Within r2SCAN, an O atom (bonded to 4 Zn; 2.84 Å from the defect) at an O vacancy (charge +2; the missing O was bonded to 2 Ga and 2 Zn; nearest metals Zn at 2.1 Å, Ga at 2.5 Å, Ga at 2.6 Å, Ga at 2.6 Å and Zn at 2.7 Å) in non-crystalline Ga-Zn oxide of metal composition Ga:Zn = 1:2 (remark: not checked against measurements; a learned potential made the glass; without the cell's charged background, about 0.2 eV higher per unit of positive charge; with the core hole its sign may differ) is found to have an initial-state oxygen 1s core-electron binding energy minus its mean value in the film without defects of -0.06 eV and an initial-state O 1s core-level binding energy shift relative to the same atom in the defect-free structure of -0.19 eV.